Simulation summary

- Ir interstitial in a-Si₂N₂O, q = 0, cell-to-cell mean: r2SCAN meta-GGA (remark: not checked against measurements; a learned potential made the glass; the guest binds to a flaw of the glass in some cells) migration barrier over 10 Å from the lowest-energy site 3.61 eV